First-principles data

[r2SCAN+rVV10 on rev-vdW-DF2 geometries] clean wz-ZnO(10-10) surface, ordered monolayer of the thiol C6H5F9S (R-SH → RS* + H*, R = 1H,1H,2H,2H-perfluorohexyl, H* on a surface anion), grafting density 2.39 molecules/nm², 2 per simulation cell (remark: this kind of calculation missed its lab check; such changes were mostly too negative): work function shift ΔΦ on coating (vacuum-level step, excluding band bending) = 0.00 eV
[optB88-vdW on rev-vdW-DF2 geometries] Al₂O₃(1-102) (α phase, clean surface), ordered monolayer of the phosphonic acid C18H39O3P (R-PO(OH)2 → RPO3H* + H*, R = octadecyl, H* on a surface anion), grafting density 4.11 molecules/nm², 1 per simulation cell (remark: this kind of calculation missed its lab check; such changes were mostly too negative): work function shift ΔΦ on coating (vacuum-level step, excluding band bending) = -1.15 eV
[rev-vdW-DF2] bare rutile SnO2(110), ordered monolayer of the thiol C6H6S (R-SH → RS* + H*, R = phenyl, H* on a surface anion), 4.66 molecules per nm², 2 per cell (remark: this kind of calculation missed its lab check; sensitive to the slab's thickness; such changes were mostly too negative; may be far off, as the layer closes the slab's gap): work function shift ΔΦ on coating (vacuum-level step, excluding band bending) = -2.30 eV
[rev-vdW-DF2] adsorbate-free monoclinic ZrO₂(001) surface, ordered monolayer of the phosphonic acid C8H19O3P (R-PO(OH)2 → RPO3H* + H*, R = octyl, H* on a surface anion), grafting density 2.48 molecules/nm², 2 per simulation cell (remark: this kind of calculation missed its lab check; such changes were mostly too negative; the surface may rebuild to a lower form; protons moved, so the layer isn't quite the equation's product; includes a rearrangement of the surface): work function shift ΔΦ on coating (vacuum-level step, excluding band bending) = -1.74 eV
[BEEF-vdW on rev-vdW-DF2 geometries] bare tetragonal SrTiO3(001), SrO-ended, ordered monolayer of the carboxylic acid C11H5F17O2 (R-COOH → RCOO* + H*, R = 1H,1H,2H,2H-perfluorodecyl, H* on a surface anion), grafting density 3.3 molecules/nm², 1 per simulation cell (remark: this kind of calculation missed its lab check; such changes were mostly too negative): work function shift ΔΦ on coating (vacuum-level step, excluding band bending) = 3.36 eV
[r2SCAN+rVV10 on rev-vdW-DF2 geometries] unmodified cobalt (0001), ordered monolayer of the thiol C12H10S (R-SH → RS* + ½ H2, R = biphenyl-4-yl), grafting density 3.81 molecules/nm², 2 per simulation cell (remark: this kind of calculation missed its lab check; such changes were mostly too negative): work-function modification Δϕ due to the coating = -1.51 eV
[r2SCAN+rVV10 on rev-vdW-DF2 geometries] unmodified molybdenum (110), ordered monolayer of the carboxylic acid C12H22O2 (R-COOH → RCOO* + ½ H2, R = undec-10-enyl), grafting density 4.77 molecules/nm², 1 per simulation cell (remark: this kind of calculation missed its lab check; such changes were mostly too negative; a carboxylate has bent over, and binds through its carbon too): work-function modification Δϕ due to the coating = -0.56 eV
[BEEF-vdW on rev-vdW-DF2 geometries] unmodified aluminum (111), ordered monolayer of the alkyne C10H18 (R-C≡CH → RCC* + ½ H2, R = octyl), grafting density 4.15 molecules/nm², 2 per simulation cell (remark: this kind of calculation missed its lab check; such changes were mostly too negative; a thicker slab binds a little more weakly): work-function modification Δϕ due to the coating = -1.17 eV
[optB88-vdW on rev-vdW-DF2 geometries] unmodified nickel (111), ordered monolayer of C6H6O (R-OH → RO* + ½ H2, R = phenyl), grafting density 3.21 molecules/nm², 1 per simulation cell (remark: this kind of calculation missed its lab check; such changes were mostly too negative; noisy by about 0.05 eV): work-function modification Δϕ due to the coating = -1.44 eV
[BEEF-vdW on rev-vdW-DF2 geometries] clean (100) facet of TiN, ordered monolayer of the carboxylic acid C7H5F9O2 (R-COOH → RCOO* + ½ H2, R = 1H,1H,2H,2H-perfluorohexyl), grafting density 2.8 molecules/nm², 1 per simulation cell (remark: this kind of calculation missed its lab check; such changes were mostly too negative): work-function modification Δϕ due to the coating = 0.88 eV
[rev-vdW-DF2] bare RuAl(110), ordered monolayer of the alkyne C20H38 (R-C≡CH → RCC* + ½ H2, R = octadecyl), 5.32 molecules per nm², 2 per cell (remark: this kind of calculation missed its lab check; r2SCAN+rVV10's magnetism here may be an artefact; such changes were mostly too negative): work-function modification Δϕ due to the coating = -1.23 eV
[BEEF-vdW on rev-vdW-DF2 geometries] β-Si₃N₄(0001) surface with 6.0 OH/nm² and 6.0 NH/nm², ordered monolayer of the silanetriol C11H27NO3Si (O-H* + R-Si(OH)3 → O-Si(OH)2R* + H2O, R = 11-aminoundecyl), grafting density 4 molecules/nm², 2 per simulation cell (remark: this kind of calculation missed its lab check; such changes were mostly too negative; the silanes aren't cross-linked): work function shift ΔΦ on coating (vacuum-level step, excluding band bending) = -1.20 eV
[r2SCAN+rVV10 on rev-vdW-DF2 geometries] unmodified platinum (111), ordered monolayer of the amine C10H6F17N (R-NH2 → RNH2*, R = 1H,1H,2H,2H-perfluorodecyl), grafting density 2.5 molecules/nm², 1 per simulation cell (remark: this kind of calculation missed its lab check; such changes were mostly too negative): work-function modification Δϕ due to the coating = -1.44 eV
[optB88-vdW on rev-vdW-DF2 geometries] unmodified iridium (111), ordered monolayer of the carboxylic acid C13H26O2 (R-COOH → RCOO* + ½ H2, R = dodecyl), grafting density 4.49 molecules/nm², 2 per simulation cell (remark: this kind of calculation missed its lab check; such changes were mostly too negative; noisy by about 0.05 eV): work-function modification Δϕ due to the coating = -1.96 eV
[r2SCAN+rVV10 on rev-vdW-DF2 geometries] bare β-Ga2O3(010), ordered monolayer of the thiol C12H26S (R-SH → RS* + H*, R = dodecyl, H* on a surface anion), 2.91 molecules per nm², 2 per cell (remark: this kind of calculation missed its lab check; such changes were mostly too negative): work function shift ΔΦ on coating (vacuum-level step, excluding band bending) = -1.22 eV
[rev-vdW-DF2] unmodified ruthenium (0001), ordered monolayer of the sulfonic acid C6H6O3S (R-SO3H → RSO3* + ½ H2, R = phenyl), grafting density 4.54 molecules/nm², 2 per simulation cell (remark: this kind of calculation missed its lab check; such changes were mostly too negative): work-function modification Δϕ due to the coating = -3.04 eV
[rev-vdW-DF2] unmodified rhodium (111), ordered monolayer of the carboxylic acid C7H5F9O2 (R-COOH → RCOO* + ½ H2, R = 1H,1H,2H,2H-perfluorohexyl), grafting density 2.68 molecules/nm², 1 per simulation cell (remark: this kind of calculation missed its lab check; such changes were mostly too negative): work-function modification Δϕ due to the coating = -0.50 eV
[r2SCAN+rVV10 on rev-vdW-DF2 geometries] clean (110) facet of NiAl, ordered monolayer of the amine C6H7N (R-NH2 → RNH2*, R = phenyl), grafting density 3.46 molecules/nm², 2 per simulation cell (remark: this kind of calculation missed its lab check; such changes were mostly too negative): work-function modification Δϕ due to the coating = -2.04 eV
[rev-vdW-DF2] clean (100) facet of TiC, ordered monolayer of the phosphonic acid C8H19O3P (R-PO(OH)2 → RPO3H* + ½ H2, R = octyl), grafting density 3.57 molecules/nm², 1 per simulation cell (remark: this kind of calculation missed its lab check; such changes were mostly too negative): work-function modification Δϕ due to the coating = -0.18 eV
[rev-vdW-DF2] bare AlN(10-10), ordered monolayer of the phosphonic acid C12H24F3O3P (R-PO(OH)2 → RPO3H* + H*, R = 12,12,12-trifluorododecyl, H* on a surface anion), 4.32 molecules per nm², 2 per cell (remark: this kind of calculation missed its lab check; such changes were mostly too negative; protons moved, so the layer isn't quite the equation's product; the molecules pull a cation off the surface, and may etch it): work function shift ΔΦ on coating (vacuum-level step, excluding band bending) = 0.58 eV
[BEEF-vdW on rev-vdW-DF2 geometries] unmodified rhenium (0001), ordered monolayer of the thiol C4H10S (R-SH → RS* + ½ H2, R = butyl), grafting density 5.08 molecules/nm², 1 per simulation cell (remark: this kind of calculation missed its lab check; such changes were mostly too negative): work-function modification Δϕ due to the coating = -1.44 eV
[BEEF-vdW on rev-vdW-DF2 geometries] clean (100) facet of MgO, ordered monolayer of C6H6O (R-OH → RO* + H*, R = phenyl, H* on a surface anion), grafting density 4.55 molecules/nm², 2 per simulation cell (remark: this kind of calculation missed its lab check; such changes were mostly too negative; protons moved, so the layer isn't quite the equation's product): work function shift ΔΦ on coating (vacuum-level step, excluding band bending) = 0.94 eV
[BEEF-vdW on rev-vdW-DF2 geometries] bare rutile TiO₂(110), ordered monolayer of the alcohol C12H26O (R-OH → RO* + H*, R = dodecyl, H* on a surface anion), grafting density 5.23 molecules/nm², 2 per simulation cell (remark: this kind of calculation missed its lab check; sensitive to the slab's thickness; such changes were mostly too negative; not every molecule is bonded to the surface; protons moved, so the layer isn't quite the equation's product): work function shift ΔΦ on coating (vacuum-level step, excluding band bending) = -1.61 eV
[rev-vdW-DF2] OH-terminated 4H-SiC(0001), one OH per outermost Si atom, ordered monolayer of the silanetriol C6H8O3Si (O-H* + R-Si(OH)3 → O-Si(OH)2R* + H2O, R = phenyl), grafting density 3.49 molecules/nm², 2 per simulation cell (remark: this kind of calculation missed its lab check; on the hexagonally stacked one of this polytype's two terraces; such changes were mostly too negative; the silanes aren't cross-linked; the uncoated slab has two close forms, which differ in work function): work function shift ΔΦ on coating (vacuum-level step, excluding band bending) = -0.08 eV
[rev-vdW-DF2] uncoated hexagonal La₂O₃ (0001), ordered monolayer of the amine C12H27N (R-NH2 → RNH2*, R = dodecyl), grafting density 3.74 molecules/nm², 2 per simulation cell (remark: this kind of calculation missed its lab check; such changes were mostly too negative): work function shift ΔΦ on coating (vacuum-level step, excluding band bending) = -1.14 eV
[optB88-vdW on rev-vdW-DF2 geometries] unmodified copper (110), ordered monolayer of the amine C8H19N (R-NH2 → RNH2*, R = octyl), grafting density 3.72 molecules/nm², 1 per simulation cell (remark: this kind of calculation missed its lab check; such changes were mostly too negative; noisy by about 0.05 eV; a thicker slab binds a little more weakly): work-function modification Δϕ due to the coating = -2.09 eV
[rev-vdW-DF2] pristine Ta-terminated θ-TaN (0001) surface, ordered monolayer of the carboxylic acid C13H26O2 (R-COOH → RCOO* + ½ H2, R = dodecyl), grafting density 4.48 molecules/nm², 1 per simulation cell (remark: this kind of calculation missed its lab check; such changes were mostly too negative; a carboxylate has bent over, and binds through its carbon too): work-function modification Δϕ due to the coating = -2.36 eV
[BEEF-vdW on rev-vdW-DF2 geometries] bare rutile GeO₂(110), ordered monolayer of the amine C8H19N (R-NH2 → RNH2*, R = octyl), grafting density 3.74 molecules/nm², 2 per simulation cell (remark: this kind of calculation missed its lab check; sensitive to the slab's thickness; such changes were mostly too negative): work function shift ΔΦ on coating (vacuum-level step, excluding band bending) = -3.24 eV
[optB88-vdW on rev-vdW-DF2 geometries] bare Ta(110), ordered monolayer of the alcohol C8H18O (R-OH → RO* + ½ H2, R = octyl), 5.21 molecules per nm², 2 per cell (remark: this kind of calculation missed its lab check; such changes were mostly too negative; noisy by about 0.05 eV): work-function modification Δϕ due to the coating = -2.60 eV
[BEEF-vdW on rev-vdW-DF2 geometries] diamond(111), with one H on each top C atom, ordered monolayer of the alkyne C20H38 (C-H* + R-C≡CH → C-CH=CHR*, R = octadecyl), 4.56 molecules per nm², 1 per cell (remark: this kind of calculation missed its lab check; such changes were mostly too negative): work function shift ΔΦ on coating (vacuum-level step, excluding band bending) = -0.48 eV
[BEEF-vdW on rev-vdW-DF2 geometries] unmodified gold (111), ordered monolayer of the phosphonic acid C12H11O3P (R-PO(OH)2 → RPO3H* + ½ H2, R = biphenyl-4-yl), grafting density 3.43 molecules/nm², 1 per simulation cell (remark: this kind of calculation missed its lab check; such changes were mostly too negative; without the herringbone reconstruction): work-function modification Δϕ due to the coating = -0.64 eV
[BEEF-vdW on rev-vdW-DF2 geometries] clean (100) facet of ZrN, ordered monolayer of the carboxylic acid C19H38O2 (R-COOH → RCOO* + ½ H2, R = octadecyl), grafting density 3.18 molecules/nm², 1 per simulation cell (remark: this kind of calculation missed its lab check; such changes were mostly too negative): work-function modification Δϕ due to the coating = 0.25 eV